Relaxed structures from a DFT study of AlH3(N(CH3)3) adsorbed on Al/Sc-terminated Al3Sc(111) precovered with 2.5 acac per nm²

They can include metastable forms and reference structures, such as a clean host or a free molecule. Learned potentials proposed many of the starting structures, and made any amorphous part.

A slab (Al85C28H47NO10Sc28), relaxed in rev-vdW-DF2 with the first 56 atoms held:
199
Lattice="15.3199 0 0 -7.66 13.2674 0 0 0 27.5" pbc="T T F"
Sc 0 0 6
Al 7.66 0 6
Al 2.736 0.948 6
Al 10.396 0.948 6
Sc 5.471 1.895 6
Al 13.131 1.895 6
Al 0.547 2.843 6
Al 8.207 2.843 6
Al 3.283 3.791 6
Sc 10.943 3.791 6
Al -1.641 4.738 6
Al 6.019 4.738 6
Sc 1.094 5.686 6
Al 8.754 5.686 6
Al -3.83 6.634 6
Al 3.83 6.634 6
Al -1.094 7.581 6
Sc 6.566 7.581 6
Al 1.641 8.529 6
Al 9.301 8.529 6
Sc -3.283 9.477 6
Al 4.377 9.477 6
Al -0.547 10.424 6
Al 7.113 10.424 6
Al -5.471 11.372 6
Sc 2.189 11.372 6
Al -2.736 12.32 6
Al 4.924 12.32 6
Al 6.019 0.316 8.364
Al 13.678 0.316 8.364
Al 1.094 1.264 8.364
Sc 8.754 1.264 8.364
Al 3.83 2.211 8.364
Al 11.49 2.211 8.364
Sc -1.094 3.159 8.364
Al 6.566 3.159 8.364
Al 1.641 4.107 8.364
Al 9.301 4.107 8.364
Sc 4.377 5.054 8.364
Al 12.037 5.054 8.364
Al -0.547 6.002 8.364
Al 7.113 6.002 8.364
Al 2.189 6.95 8.364
Sc 9.848 6.95 8.364
Al -2.736 7.897 8.364
Al 4.924 7.897 8.364
Sc 0 8.845 8.364
Al 7.66 8.845 8.364
Al -4.924 9.793 8.364
Al 2.736 9.793 8.364
Al -2.189 10.74 8.364
Sc 5.471 10.74 8.364
Al 0.547 11.688 8.364
Al 8.207 11.688 8.364
Sc -4.377 12.636 8.364
Al 3.283 12.636 8.364
Sc 12.047 0.612 10.684
Al 7.087 1.581 10.716
Sc 7.688 4.417 10.736
Al 10.418 5.343 10.727
Sc -2.169 6.337 10.718
Al 0.587 7.311 10.743
Al 8.165 7.291 10.715
Sc 3.319 8.236 10.687
Al 3.789 11.076 10.745
Al 6.58 11.982 10.75
Al -6.006 12.968 10.741
Al 4.363 0.617 10.764
Al -0.552 1.577 10.78
Sc 2.199 2.58 10.827
Al 9.874 2.573 10.751
Al 4.929 3.513 10.773
Al 12.589 3.471 10.829
Al -0.008 4.409 10.795
Al 2.762 5.38 10.754
Al 5.505 6.321 10.758
Al 6.023 9.119 10.773
Al -1.631 9.17 10.776
Al 1.118 10.118 10.753
Sc 8.766 10.159 10.754
Sc -1.082 12.027 10.771
Al 1.616 12.994 10.768
Al -4.398 8.209 10.854
Al -3.818 11.068 10.882
Al 10.358 1.098 12.888
Al 2.707 0.84 12.967
Al 8.832 5.83 12.976
Al 3.837 6.613 12.959
Al 9.178 8.502 13.027
Al -0.526 10.336 13.012
Al 13.172 1.838 13.141
Al -1.594 4.728 13.071
Al 6.047 4.765 13.05
Sc 1.171 5.673 13.129
Al 11.486 6.514 13.051
Al -0.885 7.58 13.123
Al 1.688 8.57 13.138
Al 4.338 9.539 13.114
Al 7.015 10.369 13.058
Al 4.877 12.301 13.084
Sc 5.409 1.915 13.151
Al 8.124 2.771 13.183
Sc 2.137 11.481 13.227
Sc 7.674 13.118 13.171
Al 7.563 0.081 13.252
Al -2.762 12.294 13.288
Al 0.425 2.736 13.428
Al 3.437 3.945 13.437
Sc -3.178 9.322 13.37
Al -5.366 11.378 13.386
Sc 10.927 3.767 13.532
Sc 6.507 7.563 13.56
H -3.524 7.572 14.352
O -5.164 9.493 14.365
O 7.185 11.496 14.529
O 2.129 4.543 14.619
O 3.674 12.234 14.607
O 4.147 2.69 14.709
O 9.059 3.568 14.692
O 0.855 12.431 14.714
O 5.022 8.684 14.753
C 8.564 11.668 15.062
C 1.281 3.497 15.227
H 0.562 0.589 15.308
H -2.696 9.388 15.396
O 11.651 3.779 15.467
O 7.077 7.02 15.503
Al -1.889 7.903 15.488
H -0.341 4.906 15.649
C 9.645 9.502 15.658
H 0.637 9.779 15.697
C 3.426 2.237 15.793
H 6.815 2.793 15.806
H 2.81 9.55 15.781
C 3.622 12.866 15.788
H 13.075 0.787 15.87
C -6.776 12.949 15.871
C 1.112 12.977 15.918
H 6.897 0.701 16.007
C 2.137 2.577 16.007
C 8.783 3.604 15.99
H 6.862 4.534 16.023
H 9.654 7.391 16.012
C 8.871 10.543 15.989
H 4.564 0.452 16.13
C 4.775 8.759 16.051
C 0.279 4.153 16.163
H -5.767 13.171 16.238
H -0.803 10.634 16.288
C 7.338 3.594 16.353
H 1.055 7.497 16.372
H 5.626 12.372 16.361
C 2.403 13.159 16.402
C 4.926 13.222 16.417
H -2.421 6.727 16.453
C 9.96 8.326 16.511
C 3.641 9.615 16.502
H -0.409 3.391 16.563
C -0.004 9.94 16.576
H 3.937 10.675 16.554
C 7.577 0.158 16.686
C 4.199 1.331 16.695
C 11.173 3.766 16.657
C 6.648 7.252 16.693
H -4.281 8.247 16.706
H 7.852 12.861 16.73
H 1.67 2.138 16.893
C 9.79 3.697 16.94
H 0.801 4.634 17.013
C 5.546 8.075 16.98
N -0.611 8.657 16.977
H 8.419 10.57 16.989
H 5.08 1.847 17.11
H -0.672 12.58 17.081
C 0.443 7.661 17.272
H 10.134 0.369 17.383
H 7.189 3.467 17.433
H 0.594 10.366 17.403
H 12.449 0.259 17.464
H 7.858 0.809 17.525
H 3.579 0.983 17.532
H 8.276 6.098 17.518
H 9.432 8.414 17.469
H 3.297 9.312 17.5
H -0.029 6.713 17.56
H 12.855 2.971 17.715
H -2.536 4.741 17.654
C 12.171 3.834 17.778
C 7.35 6.581 17.85
H 9.484 3.721 17.987
H 5.268 8.192 18.028
H -2.224 9.612 17.953
H 1.087 8.017 18.097
C -1.443 8.873 18.182
H 6.693 5.817 18.297
H -1.917 7.926 18.473
H 7.579 7.309 18.643
H 11.693 3.843 18.766
H -0.818 9.249 19.012

A slab (Al85C28H47NO10Sc28), relaxed in rev-vdW-DF2 with the first 56 atoms held:
199
Lattice="15.3199 0 0 -7.66 13.2674 0 0 0 27.5" pbc="T T F"
Sc 0 0 6
Al 7.66 0 6
Al 2.736 0.948 6
Al 10.396 0.948 6
Sc 5.471 1.895 6
Al 13.131 1.895 6
Al 0.547 2.843 6
Al 8.207 2.843 6
Al 3.283 3.791 6
Sc 10.943 3.791 6
Al -1.641 4.738 6
Al 6.019 4.738 6
Sc 1.094 5.686 6
Al 8.754 5.686 6
Al -3.83 6.634 6
Al 3.83 6.634 6
Al -1.094 7.581 6
Sc 6.566 7.581 6
Al 1.641 8.529 6
Al 9.301 8.529 6
Sc -3.283 9.477 6
Al 4.377 9.477 6
Al -0.547 10.424 6
Al 7.113 10.424 6
Al -5.471 11.372 6
Sc 2.189 11.372 6
Al -2.736 12.32 6
Al 4.924 12.32 6
Al 6.019 0.316 8.364
Al 13.678 0.316 8.364
Al 1.094 1.264 8.364
Sc 8.754 1.264 8.364
Al 3.83 2.211 8.364
Al 11.49 2.211 8.364
Sc -1.094 3.159 8.364
Al 6.566 3.159 8.364
Al 1.641 4.107 8.364
Al 9.301 4.107 8.364
Sc 4.377 5.054 8.364
Al 12.037 5.054 8.364
Al -0.547 6.002 8.364
Al 7.113 6.002 8.364
Al 2.189 6.95 8.364
Sc 9.848 6.95 8.364
Al -2.736 7.897 8.364
Al 4.924 7.897 8.364
Sc 0 8.845 8.364
Al 7.66 8.845 8.364
Al -4.924 9.793 8.364
Al 2.736 9.793 8.364
Al -2.189 10.74 8.364
Sc 5.471 10.74 8.364
Al 0.547 11.688 8.364
Al 8.207 11.688 8.364
Sc -4.377 12.636 8.364
Al 3.283 12.636 8.364
Al -0.52 1.578 10.748
Sc 2.23 2.509 10.704
Al 0.03 4.41 10.737
Sc 7.655 4.427 10.69
Al 2.737 5.385 10.683
Al 10.456 5.399 10.738
Al 0.54 7.27 10.724
Al -4.354 8.22 10.664
Sc 3.27 8.262 10.735
Al -1.65 9.173 10.693
Al 1.055 10.102 10.741
Al -3.889 11.089 10.733
Al 3.817 11.074 10.722
Sc -1.14 12.015 10.742
Al 6.573 12.015 10.71
Al -6.028 12.914 10.744
Al 4.37 0.648 10.843
Sc 12.059 0.675 10.833
Al 7.107 1.568 10.819
Al 9.857 2.53 10.774
Al 4.942 3.468 10.777
Al 12.612 3.482 10.793
Sc -2.131 6.33 10.758
Al 5.447 6.334 10.804
Al 8.222 7.253 10.797
Sc 8.74 10.07 10.835
Al 1.625 12.944 10.764
Al 6.002 9.186 10.91
Al 0.628 2.825 12.995
Al 3.294 3.941 13.048
Al 5.96 4.67 13.04
Al 8.85 5.529 13.032
Al 3.771 6.581 13.031
Al -3.772 6.704 13.025
Al 1.549 8.471 13.016
Sc -3.311 9.487 13.025
Al -0.657 10.385 13.028
Al 4.931 12.189 12.978
Sc 15.292 0.021 13.133
Al 8.304 2.784 13.054
Sc 10.995 3.776 13.148
Sc 1.076 5.685 13.105
Sc 2.174 11.234 13.145
Al 0.082 13.229 13.127
Al 2.654 0.893 13.209
Al -1.564 4.705 13.162
Al 9.478 8.42 13.245
Al 4.315 9.511 13.215
Al 7.064 10.536 13.25
Al -5.481 11.411 13.243
Al -2.783 12.242 13.244
Al -1.063 7.71 13.298
Al 10.348 0.814 13.383
Al 13.271 2.011 13.352
Sc 6.636 7.463 13.366
Sc 5.478 1.859 13.459
O 12.165 5.348 14.305
O 8.543 6.952 14.265
O 4.658 7.788 14.309
O -0.421 5.189 14.527
O 1.607 9.617 14.48
O 11.961 2.567 14.563
O 7.024 9.264 14.596
O 14.104 0.909 14.692
O 3.659 1.761 14.671
H -3.25 9.394 15.036
C 2.959 9.931 14.988
H -2.326 12.42 14.993
C -0.665 6.534 15.091
C 11.191 1.472 15.209
H 2.445 12.11 15.19
H 8.009 4.589 15.293
O 6.301 2.018 15.359
C 7.502 6.714 15.366
H 1.489 6.852 15.376
Al -2.208 10.674 15.418
H 9.451 2.743 15.596
C -3.027 5.874 15.601
C 4.139 7.812 15.605
C 2.808 11.224 15.771
C 13.481 0.602 15.875
H 1.391 1.361 15.904
H 4.216 5.688 15.889
C -1.883 6.497 15.928
C 0.539 6.893 15.944
C 3.377 8.861 15.93
C 7.27 9.087 15.925
C 3.431 2.002 15.962
H 1.599 3.106 15.983
C 7.661 5.356 16.006
H 10.246 6.359 15.965
C 12.148 0.721 16.061
C 10.136 2.066 16.133
H -5.198 10.876 16.206
H 3.769 11.531 16.202
C 7.515 7.819 16.324
H 0.454 7.926 16.316
H -0.859 10.402 16.261
C 2.007 2.15 16.366
H 6.687 5.001 16.375
C 11.067 5.79 16.434
H 7.917 11.054 16.433
H -4.563 12.539 16.365
H 9.522 1.25 16.548
H 10.729 4.748 16.543
C 4.374 6.617 16.463
C 5.849 2.114 16.559
H 2.052 11.082 16.567
H 7.632 12.989 16.649
H 6.193 10.758 16.682
H 0.629 6.193 16.797
C 7.194 10.3 16.773
C 4.473 2.159 16.866
H 8.365 5.359 16.863
H 5.4 6.6 16.851
H -1.835 6.986 16.907
H 2.929 8.884 16.931
C -4.671 11.572 16.875
C 14.424 0.298 16.998
H 11.781 0.416 17.046
H 10.6 2.613 16.977
H -4.04 9.031 17.206
N -3.333 11.023 17.174
H 3.673 6.632 17.309
H -0.513 1.243 17.418
H 11.253 6.203 17.435
H 7.67 7.616 17.392
H 1.891 2.128 17.458
H 7.629 2.913 17.463
H -2.499 12.928 17.532
H 7.394 1.179 17.707
C 6.866 2.148 17.667
H 7.39 10.063 17.828
H -5.252 11.707 17.806
H 6.261 13.016 17.805
H 4.192 2.323 17.908
C -3.475 9.716 17.853
H -2.476 9.296 18.037
C -2.591 11.961 18.044
H -1.59 11.556 18.239
H 6.407 2.34 18.645
H -4.004 9.842 18.814
H -3.131 12.105 18.997

A slab (Al85C28H47NO10Sc28), relaxed in rev-vdW-DF2 with the first 56 atoms held:
199
Lattice="15.3199 0 0 -7.66 13.2674 0 0 0 27.5" pbc="T T F"
Sc 0 0 6
Al 7.66 0 6
Al 2.736 0.948 6
Al 10.396 0.948 6
Sc 5.471 1.895 6
Al 13.131 1.895 6
Al 0.547 2.843 6
Al 8.207 2.843 6
Al 3.283 3.791 6
Sc 10.943 3.791 6
Al -1.641 4.738 6
Al 6.019 4.738 6
Sc 1.094 5.686 6
Al 8.754 5.686 6
Al -3.83 6.634 6
Al 3.83 6.634 6
Al -1.094 7.581 6
Sc 6.566 7.581 6
Al 1.641 8.529 6
Al 9.301 8.529 6
Sc -3.283 9.477 6
Al 4.377 9.477 6
Al -0.547 10.424 6
Al 7.113 10.424 6
Al -5.471 11.372 6
Sc 2.189 11.372 6
Al -2.736 12.32 6
Al 4.924 12.32 6
Al 6.019 0.316 8.364
Al 13.678 0.316 8.364
Al 1.094 1.264 8.364
Sc 8.754 1.264 8.364
Al 3.83 2.211 8.364
Al 11.49 2.211 8.364
Sc -1.094 3.159 8.364
Al 6.566 3.159 8.364
Al 1.641 4.107 8.364
Al 9.301 4.107 8.364
Sc 4.377 5.054 8.364
Al 12.037 5.054 8.364
Al -0.547 6.002 8.364
Al 7.113 6.002 8.364
Al 2.189 6.95 8.364
Sc 9.848 6.95 8.364
Al -2.736 7.897 8.364
Al 4.924 7.897 8.364
Sc 0 8.845 8.364
Al 7.66 8.845 8.364
Al -4.924 9.793 8.364
Al 2.736 9.793 8.364
Al -2.189 10.74 8.364
Sc 5.471 10.74 8.364
Al 0.547 11.688 8.364
Al 8.207 11.688 8.364
Sc -4.377 12.636 8.364
Al 3.283 12.636 8.364
Al 4.384 0.64 10.719
Sc 12.041 0.65 10.713
Al -0.535 1.568 10.739
Al 7.123 1.567 10.746
Sc 2.172 2.521 10.707
Al 9.869 2.519 10.748
Sc 7.644 4.412 10.741
Al 0.002 4.457 10.733
Al 10.389 5.355 10.731
Al 5.46 6.311 10.723
Al 8.192 7.248 10.741
Al 0.588 7.251 10.73
Al 6.021 9.151 10.672
Al 3.868 11.069 10.733
Al 1.647 12.953 10.698
Al 4.909 3.51 10.814
Al 12.607 3.473 10.759
Al 2.751 5.37 10.767
Sc -2.172 6.334 10.783
Al -4.354 8.193 10.832
Sc 3.312 8.226 10.816
Al -1.605 9.179 10.81
Al 1.085 10.119 10.752
Sc 8.748 10.062 10.769
Al -3.823 11.016 10.754
Sc -1.093 12.042 10.79
Al 6.571 12.02 10.793
Al -5.995 12.936 10.838
Al 8.342 2.814 12.993
Al 0.444 2.976 12.993
Al 7.041 10.507 13.029
Al 10.332 0.881 13.107
Al 2.865 1.004 13.106
Al 3.256 3.795 13.065
Sc 10.947 3.827 13.117
Al 8.727 5.68 13.101
Al 3.922 6.536 13.144
Sc 6.57 7.606 13.091
Al -0.892 7.699 13.104
Al -5.502 11.347 13.11
Sc 2.208 11.388 13.065
Al -2.9 12.29 13.102
Al 4.894 12.334 13.09
Sc 5.566 1.898 13.172
Al 13.18 1.952 13.158
Al -1.682 4.745 13.174
Al 6.003 4.81 13.223
Al 11.378 6.611 13.163
Al 9.25 8.489 13.215
Al 1.623 8.609 13.156
Sc -3.261 9.41 13.231
Al 4.465 9.597 13.209
Al -0.525 10.478 13.227
Sc -0.013 0.072 13.287
Sc 1.157 5.712 13.299
Al 0.097 13.25 13.277
O 11.444 1.998 14.317
O 9.068 4.108 14.271
O 8.222 11.44 14.255
O 1.646 0.938 14.505
O -3.152 7.605 14.529
O -5.037 9.553 14.513
O 5.821 3.449 14.637
O 6.641 0.771 14.696
O 7.891 8.286 14.679
C -1.782 7.219 14.908
H 1.941 8.205 14.956
H 4.35 9.159 15.133
H 2.299 11.297 15.216
C 10.187 4.345 15.266
O 0.635 5.648 15.271
C -1.736 5.768 15.306
Al 2.751 9.686 15.26
C 7.568 12.313 15.37
H 9.517 6.406 15.527
H 5.871 10.936 15.481
C -0.53 5.14 15.616
C 11.147 2.075 15.68
C 1.811 0.53 15.802
H -2.642 5.341 15.752
H -1.264 9.131 15.83
H 0.163 3.121 15.93
C -5.12 9.656 15.86
C 6.929 1.058 15.972
C 5.989 3.383 15.958
C 8.038 8.446 15.986
H 3.908 0.903 16.123
C 10.502 3.175 16.109
C 9.801 5.526 16.122
C -1.334 8.06 16.094
H -4.047 11.483 16.09
C 6.57 11.483 16.133
H 3.532 13.238 16.098
H 5.618 5.472 16.194
H 0.884 12.948 16.231
H -3.051 10.036 16.312
C -6.722 12.873 16.253
H 12.713 0.826 16.397
C -0.496 3.864 16.41
H -0.331 7.719 16.393
H 5.97 8.105 16.391
C 11.616 0.915 16.484
H 2.846 2.272 16.489
H -1.5 3.433 16.536
C 9.132 9.113 16.545
C -4.048 10.458 16.508
C 2.926 1.173 16.553
C 6.548 2.26 16.568
H 4.308 4.431 16.738
C 5.413 4.525 16.719
H 10.653 5.839 16.747
H -0.696 12.322 16.719
C -0.063 13.23 16.729
H 8.955 5.277 16.798
H 7.044 6.754 16.811
C 6.958 7.854 16.82
H 7.062 10.755 16.81
H 5.964 12.159 16.756
H -2.023 7.938 16.953
H 10.284 3.235 17.185
H 1.964 7.448 17.186
H 3.732 7.64 17.24
H 0.527 9.443 17.343
N 2.646 9.457 17.315
H -6.672 12.559 17.305
H -0.074 4.081 17.407
H 11.342 1.04 17.541
H 2.914 0.868 17.609
H 6.699 2.329 17.648
C 2.783 8.015 17.647
H 9.137 9.222 17.63
H 4.716 9.84 17.559
H -4.202 10.519 17.594
H 1.28 11.044 17.586
H 3.664 11.281 17.652
H 7.803 0.256 17.768
H 5.782 4.57 17.752
C 1.355 9.976 17.825
H 7.009 8.197 17.862
C 3.758 10.223 17.93
H 2.769 7.881 18.743
H 1.294 9.836 18.918
H 3.72 10.128 19.029

A slab (Al85C28H47NO10Sc28), relaxed in rev-vdW-DF2 with the first 56 atoms held:
199
Lattice="15.3199 0 0 -7.66 13.2674 0 0 0 27.5" pbc="T T F"
Sc 0 0 6
Al 7.66 0 6
Al 2.736 0.948 6
Al 10.396 0.948 6
Sc 5.471 1.895 6
Al 13.131 1.895 6
Al 0.547 2.843 6
Al 8.207 2.843 6
Al 3.283 3.791 6
Sc 10.943 3.791 6
Al -1.641 4.738 6
Al 6.019 4.738 6
Sc 1.094 5.686 6
Al 8.754 5.686 6
Al -3.83 6.634 6
Al 3.83 6.634 6
Al -1.094 7.581 6
Sc 6.566 7.581 6
Al 1.641 8.529 6
Al 9.301 8.529 6
Sc -3.283 9.477 6
Al 4.377 9.477 6
Al -0.547 10.424 6
Al 7.113 10.424 6
Al -5.471 11.372 6
Sc 2.189 11.372 6
Al -2.736 12.32 6
Al 4.924 12.32 6
Al 6.019 0.316 8.364
Al 13.678 0.316 8.364
Al 1.094 1.264 8.364
Sc 8.754 1.264 8.364
Al 3.83 2.211 8.364
Al 11.49 2.211 8.364
Sc -1.094 3.159 8.364
Al 6.566 3.159 8.364
Al 1.641 4.107 8.364
Al 9.301 4.107 8.364
Sc 4.377 5.054 8.364
Al 12.037 5.054 8.364
Al -0.547 6.002 8.364
Al 7.113 6.002 8.364
Al 2.189 6.95 8.364
Sc 9.848 6.95 8.364
Al -2.736 7.897 8.364
Al 4.924 7.897 8.364
Sc 0 8.845 8.364
Al 7.66 8.845 8.364
Al -4.924 9.793 8.364
Al 2.736 9.793 8.364
Al -2.189 10.74 8.364
Sc 5.471 10.74 8.364
Al 0.547 11.688 8.364
Al 8.207 11.688 8.364
Sc -4.377 12.636 8.364
Al 3.283 12.636 8.364
Sc -1.072 11.983 10.617
Al -0.522 1.602 10.708
Al 9.855 2.534 10.73
Al 12.574 3.478 10.695
Sc -2.205 6.298 10.713
Al 5.446 6.307 10.74
Al 8.179 7.255 10.718
Sc 8.78 10.096 10.734
Al -3.814 11.022 10.737
Al 6.586 11.995 10.738
Al 1.671 12.946 10.743
Al -6.011 12.956 10.684
Al 4.374 0.603 10.811
Sc 12.093 0.636 10.754
Al 7.131 1.565 10.817
Sc 2.207 2.542 10.778
Al 4.957 3.467 10.785
Al -0.009 4.396 10.841
Al 2.713 5.367 10.764
Al 10.369 5.399 10.753
Al 0.53 7.239 10.805
Al -4.391 8.209 10.823
Sc 3.293 8.246 10.818
Al -1.661 9.148 10.788
Al 6.02 9.184 10.754
Al 1.101 10.081 10.788
Al 3.851 11.055 10.803
Sc 7.689 4.409 10.857
Al 10.397 0.96 13.013
Al 13.175 2.101 13.039
Al 3.721 6.531 12.997
Al 11.4 6.621 13.028
Al -0.505 10.428 13.035
Al 7.164 10.462 13.041
Al -5.46 11.555 13.034
Al -2.697 12.222 12.971
Al 0.022 13.184 13.04
Sc -0.005 0.044 13.063
Al 2.705 0.911 13.082
Sc 10.886 3.795 13.085
Al 5.945 4.84 13.066
Sc 6.472 7.648 13.115
Al -1.123 7.662 13.069
Sc 2.205 11.366 13.144
Al 0.482 2.812 13.234
Al 3.409 3.839 13.211
Al 9.178 8.476 13.196
Al 4.987 12.377 13.166
Sc 5.519 1.841 13.29
Al -1.774 4.82 13.263
Sc 0.971 5.649 13.325
Al 1.516 8.469 13.35
Al 8.295 2.635 13.415
Sc -3.354 9.499 13.438
Al 4.526 9.662 13.379
Al 8.666 5.855 13.484
O 3.454 12.906 14.37
O 3.951 1.127 14.544
O 9.457 3.508 14.594
O 1.115 3.884 14.607
O 3.222 10.198 14.584
O 6.171 12.977 14.585
O 5.265 8.433 14.67
O -5.131 9.148 14.701
O 6.959 2.481 14.769
H -2.171 5.207 14.994
C 2.503 3.614 15.084
C 8.92 4.728 15.247
C 2.369 9.144 15.163
H 0.656 6.293 15.326
O -2.612 9.938 15.324
H 10.912 5.532 15.64
H 2.779 5.726 15.607
Al -0.986 6.349 15.567
H 0.72 10.505 15.622
C 3.242 1.271 15.71
C 4.535 7.922 15.721
C 3.468 13.069 15.736
C 2.496 2.369 15.908
C 6.935 3.27 15.899
C 3.222 8.189 15.905
C 5.958 13.014 15.897
C 2.953 4.725 16.023
C 9.964 9.235 16.006
H 7.853 9.631 16.041
H 1.364 12.681 16.015
H 9.481 1.123 16.086
C 7.749 4.335 16.07
H 5.852 6.264 16.076
H 8.276 7.922 16.091
C 1.376 9.776 16.128
H -4.631 12.452 16.125
H 4.035 4.63 16.197
C 9.997 5.25 16.185
H -1.502 7.669 16.312
C 9.813 0.102 16.362
H 0.112 0.744 16.417
C 4.663 13.067 16.429
C 8.58 8.915 16.467
H 0.719 8.994 16.541
C -3.04 9.978 16.529
H 7.864 12.248 16.483
C 3.361 0.106 16.633
H 4.97 2.673 16.576
H -1.641 3.415 16.607
H 0.118 3.657 16.65
C 5.351 7.073 16.639
H 9.648 6.144 16.727
C 7.2 13.107 16.707
H 1.923 2.408 16.846
H 2.747 7.691 16.754
H 10.245 4.47 16.932
C -4.363 9.63 16.89
H -3.244 13.222 16.913
C 5.998 2.776 16.952
H 2.452 4.657 17.008
H 7.612 4.893 17.001
H 1.9 10.282 16.962
H 6.14 7.679 17.115
C -0.811 3.819 17.206
H -1.57 11.364 17.226
H 6.32 1.775 17.29
H 12.205 5.045 17.448
N -1.018 5.272 17.403
H 4.732 6.629 17.429
H 9.884 0.048 17.457
H 2.765 0.255 17.545
H 4.591 13.164 17.513
H 8.508 8.933 17.562
C -2.063 10.442 17.573
H -1.272 9.685 17.691
H 5.99 3.449 17.82
H 1.018 5.709 17.778
H 6.994 13.137 17.785
H -4.637 9.695 17.943
C -2.325 5.494 18.058
H -2.511 6.573 18.146
H -0.777 3.298 18.181
C 0.043 5.843 18.259
H -0.146 6.918 18.39
H -2.54 10.621 18.546
H -2.331 5.029 19.06
H 0.047 5.349 19.248

A slab (Al85C28H47NO10Sc28), relaxed in rev-vdW-DF2 with the first 56 atoms held:
199
Lattice="15.3199 0 0 -7.66 13.2674 0 0 0 27.5" pbc="T T F"
Sc 0 0 6
Al 7.66 0 6
Al 2.736 0.948 6
Al 10.396 0.948 6
Sc 5.471 1.895 6
Al 13.131 1.895 6
Al 0.547 2.843 6
Al 8.207 2.843 6
Al 3.283 3.791 6
Sc 10.943 3.791 6
Al -1.641 4.738 6
Al 6.019 4.738 6
Sc 1.094 5.686 6
Al 8.754 5.686 6
Al -3.83 6.634 6
Al 3.83 6.634 6
Al -1.094 7.581 6
Sc 6.566 7.581 6
Al 1.641 8.529 6
Al 9.301 8.529 6
Sc -3.283 9.477 6
Al 4.377 9.477 6
Al -0.547 10.424 6
Al 7.113 10.424 6
Al -5.471 11.372 6
Sc 2.189 11.372 6
Al -2.736 12.32 6
Al 4.924 12.32 6
Al 6.019 0.316 8.364
Al 13.678 0.316 8.364
Al 1.094 1.264 8.364
Sc 8.754 1.264 8.364
Al 3.83 2.211 8.364
Al 11.49 2.211 8.364
Sc -1.094 3.159 8.364
Al 6.566 3.159 8.364
Al 1.641 4.107 8.364
Al 9.301 4.107 8.364
Sc 4.377 5.054 8.364
Al 12.037 5.054 8.364
Al -0.547 6.002 8.364
Al 7.113 6.002 8.364
Al 2.189 6.95 8.364
Sc 9.848 6.95 8.364
Al -2.736 7.897 8.364
Al 4.924 7.897 8.364
Sc 0 8.845 8.364
Al 7.66 8.845 8.364
Al -4.924 9.793 8.364
Al 2.736 9.793 8.364
Al -2.189 10.74 8.364
Sc 5.471 10.74 8.364
Al 0.547 11.688 8.364
Al 8.207 11.688 8.364
Sc -4.377 12.636 8.364
Al 3.283 12.636 8.364
Sc 8.765 10.084 10.63
Al 4.392 0.651 10.714
Al 7.101 1.6 10.714
Al 12.588 3.483 10.747
Al -0.012 4.427 10.732
Sc 7.664 4.422 10.654
Al 2.714 5.356 10.705
Sc 3.322 8.195 10.733
Al -3.808 11.036 10.731
Al 3.83 11.064 10.701
Al 1.663 12.957 10.735
Sc 12.072 0.662 10.765
Al -0.511 1.578 10.793
Al 9.828 2.496 10.777
Al 4.901 3.528 10.763
Al 10.379 5.364 10.777
Al 5.483 6.318 10.834
Sc -2.181 6.371 10.813
Al 8.201 7.246 10.808
Al 0.559 7.286 10.763
Al -4.38 8.194 10.776
Al 6.04 9.137 10.758
Al -1.621 9.169 10.814
Al 1.116 10.099 10.76
Sc -1.032 12.024 10.751
Al 6.554 11.977 10.832
Al -6.015 12.939 10.821
Sc 2.223 2.517 10.865
Al -2.774 12.28 12.912
Al -1.723 4.673 12.955
Al 1.716 8.538 13.047
Al 9.338 8.507 13.045
Al 7.147 10.343 13.022
Al -5.484 11.293 13.041
Al 10.34 0.904 13.071
Sc 5.378 1.901 13.088
Al 8.076 2.873 13.075
Al 0.466 2.953 13.069
Al 6.032 4.71 13.052
Sc 1.046 5.731 13.133
Al 4.406 9.659 13.055
Sc 2.165 11.382 13.134
Al 4.878 12.297 13.111
Al 7.709 0.213 13.246
Sc 10.863 3.694 13.158
Al 8.743 5.648 13.184
Al 3.759 6.549 13.175
Sc -3.296 9.439 13.163
Al -0.505 10.429 13.195
Al 13.248 2.01 13.26
Sc 7.658 13.232 13.318
Al 2.785 0.693 13.395
Al 3.266 3.926 13.448
Al 11.346 6.52 13.409
Sc 6.541 7.575 13.446
Al -0.959 7.72 13.369
O -2.156 11.024 14.272
O 10.723 2.031 14.479
O 0.576 11.065 14.544
O 4.019 1.413 14.588
O -2.236 8.286 14.598
O 6.014 12.774 14.587
O 1.423 0.733 14.739
O -0.194 6.506 14.669
O 4.746 7.248 14.671
C 12.108 1.978 15.048
C 0.249 12.408 15.08
C 3.646 2.716 15.181
C -3.078 7.236 15.202
H 11.994 4.152 15.355
O 7.276 7.924 15.362
C -2.127 11.689 15.517
H 2.37 12.763 15.468
H 5.74 3.246 15.559
H -4.717 8.619 15.65
C -0.909 6.009 15.74
H -4.26 11.875 15.722
C 1.446 1.599 15.811
C -1.02 12.382 15.838
C 5.303 12.951 15.754
C 12.223 0.789 15.946
C 12.188 3.22 15.921
H 2.381 7.532 15.88
C 2.409 2.535 15.975
C -2.209 6.307 15.957
C 4.5 7.314 15.974
C 1.396 12.827 15.985
C 4.783 3.146 16.101
H 0.332 4.292 16.056
H 2.937 5.873 16.107
C -4.082 7.871 16.156
H 5.063 10.875 16.214
H 8.943 0.609 16.297
H -0.649 1.533 16.287
C -3.376 11.597 16.323
H 13.191 3.334 16.355
C 3.133 6.918 16.408
H 10.565 7.093 16.549
C 6.798 8.053 16.542
H 4.57 4.128 16.555
C -0.093 5.134 16.632
H 11.442 3.165 16.738
H -3.545 10.569 16.685
C 5.413 11.802 16.701
C 0.328 1.39 16.774
H 2.306 3.187 16.847
H -2.667 5.829 16.828
H -0.942 9.073 16.806
H -1.06 12.984 16.752
H 11.66 0.842 16.888
H 4.92 2.407 16.913
C 5.46 7.743 16.875
H 0.648 9.897 16.856
H 1.461 12.185 16.884
H -3.575 8.356 17.013
H 6.468 11.637 16.977
H 0.757 5.691 17.061
H 0.547 8.124 17.08
H 0.345 0.354 17.155
H 8.248 9.46 17.234
H -3.318 12.274 17.186
C 0.052 9.082 17.284
H -0.694 4.735 17.461
H 3.001 7.03 17.492
H 0.404 2.075 17.628
C 7.746 8.549 17.599
H 4.819 11.968 17.609
H 8.534 7.798 17.77
H 5.153 7.831 17.916
H 7.24 8.76 18.548
H -1.781 10.517 18.589
H -0.203 11.365 18.621
H 2.506 10.488 18.742
N -0.068 9.26 18.755
H -1.842 8.083 18.887
C -0.776 10.53 19.043
H -0.303 7.191 19.119
C -0.833 8.128 19.331
H 2.324 7.836 19.383
Al 1.789 9.341 19.622
H -0.858 10.659 20.13
H -0.911 8.26 20.418
H 1.393 9.711 21.136
